Computed values

PBEsol ΔSCF on r2SCAN+rVV10 geometries predicts that a surface Co atom (bonded to 9 Co, and to Si of the adsorbate; level with the adsorbate-free surface's top heavy atom) beside the adsorbed product of the step SiCl4 → SiCl3* + Cl* on adsorbate-free Co (0001) facet (coverage 1.19 per nm²) (remark: its lab check passed, but had no case like this; the product may have lower forms; about the mean of a spin-split line) has a ΔE_B(Co 2p3/2) relative to the substrate line of 0.01 eV.